Calculated properties

| Compound | Space group | Functional | ΔEf [eV/atom] |
|---|---|---|---|
| Sn₄CuY₂ | #38 | r²SCAN | -0.52 |
| AlCo₂Y₂ | #71 | r²SCAN | -0.27 |